1. V3Ru2Ir [C2/m]: DFT (r2SCAN) average Ru-site bond length (12 nearest neighbors) 2.701 Å